Calculated properties

Compound & Case & Method & Remark & Mean optical permittivity \\
\hline
tetragonal Hf₀.₅Zr₀.₅O₂ in P42/nmc with Ge at 6.25% of the cation sites and uncompensated O vacancies at 3.12% of the O sites & cell and ions relaxed to zero stress, single Hf₁₅Zr₁₅Ge₂O₆₂ SQS cell & r²SCAN & not checked against measurements; the tetragonal cell is distorted, and is tetragonal only on average; the cell is held, and may deform if free & 4.94 \\
HfO₂ in the tetragonal P42/nmc phase with 3.12% lanthanum and 3.12% tantalum substitution on the cation sublattice & cell and ions relaxed to zero stress, single Hf₃₀LaTaO₆₄ SQS cell & LDA & not checked against measurements; the tetragonal cell is distorted, and is tetragonal only on average & 5.22 \\
Sr-substituted polar orthorhombic Hf₀.₂₅Zr₀.₇₅O₂ with Sr on 3.12% of cation sites and 1.56% of the O sites vacant to compensate it & cell and ions relaxed to zero stress, single Zr₂₄Hf₇SrO₆₃ SQS cell & r²SCAN & not checked against measurements & 4.90 \\
ZrO₂ in the tetragonal P42/nmc phase with 6.25% lanthanum and 3.12% tungsten substitution on the cation sublattice & cell and ions relaxed to zero stress, single Zr₂₉La₂WO₆₄ SQS cell & PBEsol & not checked against measurements & 5.57 \\
monoclinic ZrO₂ of space group P21/c doped with Gd at a 6.25% cation-site fraction and F at a 3.12% anion-site fraction & cell and ions relaxed to zero stress, single Zr₃₀Gd₂O₆₂F₂ SQS cell & HSE06 & not checked against measurements & 4.42 \\
ZrO₂:Mg,Ta (3.12 and 6.25 cat%, respectively) in the monoclinic P21/c phase & cell and ions relaxed to zero stress, single Zr₂₉Ta₂MgO₆₄ SQS cell & LDA & not checked against measurements & 5.31 \\
Hf₀.₅Zr₀.₅O₂:Al,Ce (P21/c monoclinic), Al on 12.5% and Ce on 6.25% of cation sites, compensating vacancies on 3.12% of O sites & cell and ions relaxed to zero stress, single Hf₁₃Zr₁₃Al₄Ce₂O₆₂ SQS cell & LDA & not checked against measurements & 5.10 \\
polar orthorhombic (Pca21) ZrO2 with Al on 18.8% of the cation sites and compensating vacancies on 4.69% of the O sites & stress-free, one quasi-random Zr26Al6O61 cell & r²SCAN & not checked against measurements; the polar phase is strongly distorted & 4.66 \\
Hf₀.₅Zr₀.₅O₂ (Pca2₁) doped with Si at 9.38% of the cation sublattice & cell and ions relaxed to zero stress, single Zr₁₅Hf₁₄Si₃O₆₄ SQS cell & r²SCAN+rVV10 & not checked against measurements & 4.76 \\
monoclinic ZrO₂ of space group P21/c doped with Y at a 3.12% cation-site fraction and F at a 1.56% anion-site fraction & cell and ions relaxed to zero stress, single Zr₃₁YO₆₃F SQS cell & r²SCAN+rVV10 & not checked against measurements & 4.83 \\
charge-compensated Sr-doped tetragonal HfO₂ (P42/nmc) with Sr on 9.38% of cation sites and vacancies on 4.69% of O sites & cell and ions relaxed to zero stress, single Hf₂₉Sr₃O₆₁ SQS cell & LDA & not checked against measurements; the tetragonal cell is distorted, and is tetragonal only on average & 4.98 \\
Hf₀.₅Zr₀.₅O₂ (Pca2₁) doped with Si at 6.25% of the cation sublattice & film orientation (111), -2% biaxial strain, Hf₁₅Zr₁₅Si₂O₆₄ simulation cell, one quasi-random structure & r²SCAN+rVV10 & not checked against measurements & 4.80 \\
polar orthorhombic (Pca21) Hf0.5Zr0.5O2 with Sm on 12.5% of the cation sites and compensating vacancies on 3.12% of the O sites & stress-free, one quasi-random Hf14Zr14Sm4O62 cell & r²SCAN & not checked against measurements; the polar phase is strongly distorted & 4.76 \\
Hf₀.₅Zr₀.₅O₂:Al,Ce (P21/c monoclinic), Al on 6.25% and Ce on 3.12% of cation sites, compensating vacancies on 1.56% of O sites & cell and ions relaxed to zero stress, single Zr₁₅Hf₁₄Al₂CeO₆₃ SQS cell & HSE06 & not checked against measurements & 4.36 \\
tetragonal polymorph of Hf₀.₅Zr₀.₅O₂ (P42/nmc) with titanium replacing 6.25% of the host cations & coherent with the (111) plane of the polar phase at -2% biaxial strain, in its own most stable orientation, one SQS supercell (Hf₁₅Zr₁₅Ti₂O₆₄) & r²SCAN & not checked against measurements; the tetragonal cell is distorted, and is tetragonal only on average & 4.86 \\
monoclinic (P21/c) Hf0.5Zr0.5O2 with Lu on 3.12% of the cation sites and Ta on 3.12% of the cation sites & stress-free, one quasi-random Hf15Zr15LuTaO64 cell & r²SCAN & not checked against measurements & 4.71 \\
charge-compensated Yb-doped tetragonal ZrO₂ (P42/nmc) with Yb on 18.8% of cation sites and vacancies on 4.69% of O sites & cell and ions relaxed to zero stress, single Zr₂₆Yb₆O₆₁ SQS cell & r²SCAN+rVV10 & not checked against measurements; nearer to cubic than to tetragonal & 4.87 \\
polar orthorhombic (Pca2_1) Hf₀.₅Zr₀.₅O₂, Al on 6.25% of cation sites, Ga on 6.25% of cation sites, compensating O vacancies on 3.12% of O sites & cell and ions relaxed to zero stress, single Hf₁₄Zr₁₄Al₂Ga₂O₆₂ SQS cell & PBEsol & not checked against measurements; the polar phase is strongly distorted & 5.10 \\
monoclinic (P21/c) HfO2 with Al on 12.5% of the cation sites and compensating vacancies on 3.12% of the O sites, with the dopants clustered on neighbouring sites & Hf₂₈Al₄O₆₂ supercell, zero stress & r²SCAN+rVV10 & not checked against measurements & 4.39 \\
charge-compensated Mg-doped tetragonal ZrO₂ (P42/nmc) with Mg on 3.12% of cation sites and vacancies on 1.56% of O sites & coherent with the (111) plane of the polar phase at +1% biaxial strain, in its own most stable orientation, one SQS supercell (Zr₃₁MgO₆₃) & PBEsol & not checked against measurements & 5.47 \\
polar orthorhombic (Pca21) ZrO2 with Sc on 6.25% of the cation sites and compensating vacancies on 1.56% of the O sites & stress-free, one quasi-random Zr30Sc2O63 cell & LDA & not checked against measurements & 5.44 \\
monoclinic (P21/c) HfO2 with Te on 3.12% of the cation sites & stress-free, one quasi-random Hf31TeO64 cell & LDA & not checked against measurements & 5.06 \\
Pca2₁ ZrO₂ with Ba on 3.12% and Ta on 6.25% of the cation sites & cell and ions relaxed to zero stress, single Zr₂₉Ta₂BaO₆₄ SQS cell & r²SCAN & not checked against measurements & 5.06 \\
Hf₀.₅Zr₀.₅O₂ in the tetragonal P42/nmc phase with 3.12% magnesium and 3.12% tungsten substitution on the cation sublattice & cell and ions relaxed to zero stress, single Hf₁₅Zr₁₅MgWO₆₄ SQS cell & PBEsol & not checked against measurements; the cell is held, and may deform if free; the atoms moved further after the cell was relaxed, which leaves some stress & 5.36 \\